- I-42d ZnSiAs2(100) on F-43m AlAs(100), fit 2: r²SCAN+rVV10 shortest distance across 2.41 Å
- β-Ta<sub>2</sub>N(10-10) on top of orthorhombic Ca<sub>2</sub>Ga<sub>2</sub>O<sub>5</sub>(010): r²SCAN+rVV10 shortest distance across 1.95 Å, interface dipole 0.61 eV